Simulation summary

When NiCp(NO) adsorbed on Ni/Si-terminated NiSi(111) is calculated with detailed balance with unit sticking on rev-vdW-DF2 (remark: this method missed its lab check on binding energies), the log10 of the desorption rate constant in s⁻¹ (200 °C) is -11.4, the log10 of the desorption rate constant in s⁻¹ (300 °C) is -6.4 and the log10 of the desorption rate constant in s⁻¹ (400 °C) is -2.9.
When AlF(ads) on W(110) is calculated with detailed balance with unit sticking on optB88-vdW//rev-vdW-DF2 (remark: the same calculation in rev-vdW-DF2 missed its lab check on binding energies), the log10 of the desorption rate constant in s⁻¹ (200 °C) is -11.1, the log10 of the desorption rate constant in s⁻¹ (300 °C) is -6.4 and the log10 of the desorption rate constant in s⁻¹ (400 °C) is -3.2.